Calculated properties

| formula | system | theory | remark | ω_harm [1/cm] |
|---|---|---|---|---|
| (101)-oriented alpha-cristobalite SiO2 with 4.9 Q3 Si-OH surface sites per nm² | gain peak (mostly the bend of OH bonded to Si and Sn) in the infrared difference spectrum (after less before, reacting groups only, field normal to the surface, 20 cm-1 line width) of the step Sn-O-H* + HfCl4 → Sn-O-HfCl3* + HCl (earlier: SnCl4 binds at O-H and loses Cl as HCl, then H2O replaces the grafted group's Cl with OH, releasing HCl (three times)), 1.6 nm² supercell | r2SCAN+rVV10 | such values missed their lab check in r2SCAN+rVV10; the product may have lower forms | 1138 |